Au4 Cl3 N3 (C2, No. 5); PBE+D4; volume per atom: 18.4 Å³ per atom
Zr3N2O3 (Cmcm), -1.2% biaxial strain in the (001) plane; PBE; volume per atom: 14.3 Å³ per atom